Computed values

When AgAlS₃Zn (Cm, #8) is calculated with HSE06 (remark: without LO-TO splitting), the top zone-centre optical mode is 480 1/cm. We ran r2SCAN on L12 AlPt₃ ((001) in-plane biaxial strain of -2.4%) (remark: without LO-TO splitting) and found that its top zone-centre optical mode is 235 1/cm. We ran r2SCAN on ordered Sn₀.₅Ge₀.₅Se₂ (C2, #5) (-3% strain applied along the [100] axis) (remark: without LO-TO splitting) and found that its top zone-centre optical mode is 282 1/cm. When GaTiZn₂ (P4/mmm, #123) is calculated with vdW-DF2 (remark: without LO-TO splitting), the top zone-centre optical mode is 226 1/cm. We ran PBEsol on Br₆HfK₂ (C2/m, #12) (remark: without LO-TO splitting) and found that its top zone-centre optical mode is 200 1/cm. When LaNiO2 (P4/mmm) (-2% biaxial strain in the (100) plane) is calculated with PBEsol (remark: without LO-TO splitting), the top zone-centre optical mode is 612 1/cm. When NaCdIrH6 (F-43m) (at 7.5 GPa) is calculated with r2SCAN (remark: without LO-TO splitting), the top zone-centre optical mode is 2188 1/cm. We ran PET-OMAD-S (machine-learned potential) on chalcopyrite BeSnAs2 (I-42d) (remark: without LO-TO splitting) and found that its top zone-centre optical mode is 528 1/cm. When BiSSbTe₂ (Cm, #8) (+2% strain applied along the [010] axis) is calculated with r²SCAN+D3(BJ) (remark: without LO-TO splitting), the top zone-centre optical mode is 215 1/cm. When Cd₃STe₂ (Imm2, #44) (ε_biax = -3% in the (001) plane, all other strains zero) is calculated with PET-OMAD-S+D3(BJ) (machine-learned potential) (remark: without LO-TO splitting), the top zone-centre optical mode is 308 1/cm. When cubic perovskite CaFeO₃ is calculated with MACE-MPA-0 (machine-learned potential) (remark: without LO-TO splitting), the top zone-centre optical mode is 487 1/cm. When ordered Sr₀.₅Ca₀.₅AuGa (P3̄m1, #164) is calculated with PBEsol (remark: without LO-TO splitting), the top zone-centre optical mode is 207 1/cm.